According to r2SCAN+rVV10, a wurtzite Ga0.67Sc0.33N(0001) thin-film capacitor with its top and bottom W(110) electrodes shorted together (8 cation planes thick, ordered alloy with zigzag chains of the minority cation, bcc W strained to the film, single domain) (remark: the same calculation in HSE06 missed its lab check; an interface reacted) has a conduction-band offset from the electrode Fermi level (P away from the interface) of 1.12 eV, a Φn (P pointing toward the interface) of 1.80 eV, a hole barrier height for polarization directed away from the interface of 2.35 eV and a p-type Schottky barrier with polarisation pointing towards the interface of 1.67 eV.
According to r2SCAN on r2SCAN+rVV10 geometries, an Al atom (bonded to O and 2 C, and to O of the surface) of intact adsorbed AlMe2(OiPr) on bare anatase TiO2(101) (coverage 0.86 per nm²) has a ground-state q_Bader(Al) of 2.37 e, a Bader atomic charge q(Al) in the core-hole final state, hole charge counted of 2.57 e and a number of electrons gained by the adsorbate on core-hole formation from Bader analysis, which overestimates the charge transfer of 0.23.
At the PBEsol on r2SCAN+rVV10 geometries level, a slab of Pca2_1 Hf0.5Zr0.5O2(001) in contact on both sides with the Si face of short-circuited CoSi2(001) electrodes (8 cation planes thick, ordered alloy, fluorite-type CoSi2 strained to fit the film, abrupt single-domain model, polarization counted from cubic fluorite, with 1/2 O removed and 1/2 N added for each outermost cation at its top interface) (remark: not checked against measurements; the electrode is strained by up to 5.1%) shows a shift in the average of the top and bottom electron barriers on switching the polarization from down to up of 0.27 eV and a Eup − E_down per unit area of 0.14 J/m^2.
At the r2SCAN with semicore states level, an O atom (bonded to 3 In at 2.05 to 2.08 Å) in amorphous indium zinc oxide with an atomic In:Zn ratio of 2:1 (defect-free, melt-quenched sample 8) (remark: such values missed their lab check; a learned potential made the glass) shows a C_Q (e²qQ/h) of ¹⁷O of 5.89 MHz.
According to HSE06, an In vacancy near the interface of pseudomorphic In0.5Ga0.5As on InP(001) (5.1 Å into the In0.5Ga0.5As from interface 1, at a site bonded to 4 As) (remark: one site in one model; a metastable level; this method missed its lab check) has a vertical charge transition level above the In0.5Ga0.5As VBM (charge -1 → -2) of 0.52 eV, a reorganisation energy released in charge state -2 after vertical charge transition from -1 of 0.18 eV, a vertical charge transition level above the In0.5Ga0.5As VBM (charge -2 → -1) of 0.18 eV, a reorganisation energy released in charge state -1 after vertical charge transition from -2 of 0.16 eV and a ΔQ between the relaxed geometries of charge states -1 and -2 of 3.9 amu^½ Å.
According to HSE06, a complex of a boron-on-silicon substitution and a nitrogen antisite on the oxygen site (B_{Si}–N_{O}) in Si2N2O in Cmc21, #36 (ground-state structure at each charge state q) (remark: the supercell may bias an open shell's anisotropy; not checked against measurements) has a lowest diagonal component of the elastic dipole tensor in its principal axes, for charge state -1 and a Fermi level at the valence band edge (positive if it swells the crystal) of -5.0 eV, a second-largest principal value of the elastic dipole tensor Pij at q = -1 with the Fermi level at the valence band edge (positive sign for expansion) of -4.0 eV and a largest principal elastic dipole component, q = -1, Fermi level referenced to and set at the VBM (positive sign for lattice dilation) of -1.4 eV.
At the r2SCAN on r2SCAN+rVV10 geometries level, a C atom (in a molecule with no bond to the surface; bonded to 2 H and 2 C) of intact adsorbed Si(nPr)Cl3 on clean Cu(111) surface (at a coverage of 1.14/nm²) (remark: at best metastable, as a reacted form is lower) shows a ground-state q_Bader(C) of 0.07 e, a Bader atomic charge q(C) in the core-hole final state, hole charge counted of -1.05 e and a number of electrons gained by the adsorbate on core-hole formation from Bader analysis, which overestimates the charge transfer of 0.30.
At the RPBE at r2SCAN's lattice level, Be on Ga's site next to S on O's site in β-Ga2O3 in C2/m (charge +1, at a 4-fold site of Ga and a 3-fold site of O, C1 symmetry) shows an average distance between the defect Be atom and 3 neighboring O atoms of 1.616 angstrom and a d(S–O) at the defect of 1.727 angstrom.
At the r²SCAN level, SiO2 in P3121 (α-quartz structure, in tension along [2-1-10], other stresses relaxed) (remark: past the first instability in r2SCAN) shows an energy relative to the unstrained structure at 27.5% tensile strain of 338.4 meV atom⁻¹.
According to r2SCAN+rVV10, the band of the C-H stretch of CH3 bonded to N (the 5th highest in wavenumber of 6 such; one mode per cell) at the reacting site after the step Hf(NMe2)4 → Hf(NMe2)3* + NMe2* on clean AlN(10-10) (slab model with a cell area of 0.9 nm²) (remark: not checked against measurements; the product may have lower forms) has an infrared intensity per cell for polarization perpendicular to the surface of 0.8 km/mol.
According to PBEsol, B at the Σ17 (530)[001] symmetric tilt grain boundary in bcc W (one solute atom per 0.88 nm²) (remark: the same calculation in r2SCAN missed its lab check) has a lowest segregation energy, referenced to an interstitial site in bulk W (negative values favour segregation) of -3.86 eV.
According to HSE06, C on Si's site next to vanadium (V, which isn't a vacancy) on Si's site in 4H-SiC in P63mc (4H polytype, charge 0, spin 1/2, on the quasi-cubic site of Si and the quasi-cubic site of Si, about C1 symmetry, nucleus: C with 1 C at 1.62 Å, 2 Si at 1.93 to 1.94 Å and 1 V at 1.99 Å, 1.99 Å from the atom with the most spin) has an isotropic ¹³C hyperfine coupling constant of -22.5 MHz, a ¹³C anisotropic hyperfine parameter b (A∥ = a + 2b) of -1.50 MHz, an integrated spin magnetization in the atom's Voronoi volume of -0.030 electrons, a PAW-sphere s spin population of the atom of -0.004 electrons and a PAW-sphere p spin population of the atom of -0.029 electrons.
According to rev-vdW-DF2, the reaction Ir(CH3C(O)CHC(CH2)O)(acac)2* → Ir(acac)2* + CH3C(O)CHC(CH2)O* on Ir(100) (acac: acetylacetonate) (remark: this method missed its lab check; the barrier may be too low, as DFT didn't follow the whole path) has a barrier height from the adsorbed reactant to the transition state of 0.77 eV.
According to r2SCAN on HSE06 geometries, Sc on Hf's site next to Ta on Hf's site in HfO2 in Pca21 (charge -1, spin 1/2, about C1 symmetry, nucleus: Hf with 7 O at 2.04 to 2.23 Å, 3.45 Å from the atom with the most spin) (remark: the electron may be partly the host's own) has an integrated spin magnetization in the atom's Voronoi volume of 0.008 electrons.
According to RPBE//rev-vdW-DF2, *SiHF2 → *SiF2 + *H over Rh(100) (remark: not checked against measurements) has a surface reaction energy ΔE, each adsorbate in its own cell of -0.99 eV.
According to r²SCAN, a rhodium-on-aluminum substitution (Rh_{Al}) in ordered In0.5Al0.5P in P-4m2, #115 (remark: this charge state isn't settled) has a Bader charge on Rh for defect charge state q = 0 of 0.03 e, a Bader charge on Rh for defect charge state q = -1 of 0.01 e and a Bader charge on Rh for defect charge state q = -2 of -0.05 e.
At the r2SCAN-D4/SMD//B3LYP-D4 level, the Ge–H bond of GeH2(SiH3)–H, a SiGe cluster model, cleaved by OH⁻ with N(CH3)4⁺ in water (extra explicit H2O: 3, etchant: 1 mol/L, preassociated, pathway: direct, no adduct) (remark: this method missed its lab check; no saddle was found, so a constrained structure stands in for it) shows a TS1 Gibbs energy minus the sum of the isolated reactant Gibbs energies (Ge-O formation, Ge-H scission, T = 25 °C) of 121.9 kJ/mol.
At the r²SCAN level, an O atom (bonded to 2 Ga and 1 Zn; 2.90 Å from the defect) at an O vacancy with one H 3.6 Å away (charge -1; as H on metal; the missing O was bonded to 2 In and 1 Zn; the metals nearest to the vacant site are Zn at 1.4 Å, Ga at 1.5 Å, In at 2.4 Å, Zn at 2.9 Å and Zn at 3.5 Å) in amorphous InGaZnO4 quenched at 3 K/ps (remark: not checked against measurements; a learned potential made the glass; metals trap two of the electrons, and in HSE06 such forms are almost never as stable as charge +1; without the cell's charged background, about 0.2 eV higher per unit of positive charge; with the core hole its sign may differ) shows an initial-state contribution to the O 1s binding energy shift from the average over O atoms in the defect-free film of -0.26 eV and an initial-state ΔBE(O 1s) vs. the same atom without the defect of -0.12 eV.
According to transition-state theory on HSE06-D3(BJ)//r2SCAN+rVV10 with a ωB97M-V cluster correction, the etch step (*Si)2(*SiH)Si(OCH3) + HCl(g) → (*Si)2SiCl(OCH3) + *SiH2 (HCl breaking the Si-Si dimer bond) on Si(100)-(2×1), with one H on each dimer atom (1.18 nm² cell) (remark: r2SCAN+rVV10 missed its lab check on barriers) has a log10 of the rate of passage through the TS in s⁻¹ per free site from the gas-phase reactant at 1 Torr and 25 °C of -16.8, a log10 of the rate of passage through the TS in s⁻¹ per free site from the gas-phase reactant at 1 Torr and 250 °C of -8.3, a log10 of the rate of passage through the TS in s⁻¹ per free site from the gas-phase reactant at 1 Torr and 600 °C of -3.6, a decadic logarithm of the barrier-crossing rate constant in s⁻¹ from the adsorbed state at 25 °C of -11.9, a decadic logarithm of the barrier-crossing rate constant in s⁻¹ from the adsorbed state at 250 °C of -1.4 and a decadic logarithm of the barrier-crossing rate constant in s⁻¹ from the adsorbed state at 600 °C of 4.2.
At the r2SCAN molecular dynamics level, one impact of a neutral 25 eV Ar atom on initially bare TiN(100), after 11.2 exchanges per nm² of N for 2 O (impact along the surface normal, b = 1.72 Å relative to O 0.4 Å above the top and b = 1.61 Å relative to O 0.2 Å above the top, slab at 0 K, depths from the host's highest atom, sign negative above it) (remark: one trajectory, not a mean) shows a ΔPE at 40 fs of 7.77 eV, a ΔPE at 53.8 fs of 11.03 eV, a ΔPE at 72.6 fs of 15.27 eV, a ΔPE at 97.9 fs of 14.29 eV, a ΔPE at 134.8 fs of 10.75 eV and a ΔPE at 151.6 fs of 8.56 eV.
At the ωB97M-V/SMD//B3LYP-D4 level, Ge-H scission by OH⁻ (aq., Ge(GeH3)(SiH3)2-H cluster for SiGe) (explicit solvation by 3 extra waters, 1 molar etchant, direct channel, not via an adduct) (remark: this method missed its lab check) shows a ΔEel(separated reactants → reactant complex) of -23.8 kJ/mol, an electronic energy of the transition state relative to the separated reactants (Ge-O forms, Ge-H breaks and H transfer) of 84.8 kJ/mol and an electronic energy ΔE of the product complex referenced to the free reactants of -4.4 kJ/mol.
According to r2SCAN+rVV10, a Ti atom (bonded to 4 Cl, and to As of the surface) of intact adsorbed TiCl4 on clean GaAs(110) surface (at a coverage of 0.74/nm²) has a shortest Ti–Cl bond length of 2.21 angstrom, a d_max(Ti–Cl) of 2.49 angstrom, a titanium–arsenic bond distance to the surface of 2.40 angstrom and a height relative to the topmost heavy atom of the surface before adsorption of 1.9 angstrom.
According to r2SCAN with half a core hole, the O atom (of those within 4 Å) whose 1s level changes most at an O vacancy (charge 0) in amorphous In-Ga-Zn oxide (In:Ga:Zn = 1:4:1) (remark: such values missed their lab check; a learned potential made the glass; some sites may ionize in a larger cell; some sites include a lasting rearrangement of the glass) has a photon energy at which the O K-edge absorption cross-section rises to 0.25 Mb (mean of the 3 sites where the absorber is bonded to 1 In, 1 Ga and 1 Zn, 1 eV broadening, calibrated on the experimental ZnO peak) of 531.62 eV, a spectral center of mass of the oxygen K-edge XAS within 528–548 eV, after 1 eV broadening and alignment to the measured ZnO peak, mean over 32 sites of 538.98 eV, a centroid energy Ec of the O K-edge X-ray absorption spectrum (integration window 528–548 eV, 1 eV broadening, measured ZnO peak as energy calibrant, smallest value for 32 sites) of 538.60 eV, an O K-edge XANES centroid energy (max. of 32 sites, range 528–548 eV, broadening 1 eV, calibrated to the expt. ZnO peak) of 540.02 eV, a 1σ(E_centroid) for O K-edge XAS over 32 sites of 0.31 eV and a mean O K-edge centroid energy for O bonded to 3 Ga (8 sites, 528–548 eV window, 1 eV broadening, calibrated against the experimental ZnO peak) of 539.21 eV.
At the r2SCAN on HSE06 geometries level, Hf on Al's site next to Si on Al's site in α-Al2O3 in R-3c (charge -1, spin 1/2, about C3 symmetry, nucleus: Hf with 6 O at 1.99 to 2.22 Å, part of the defect, 2.66 Å from the atom with the most spin) (remark: this charge is never the stable one) shows an integrated spin magnetization in the atom's Voronoi volume of 0.042 electrons.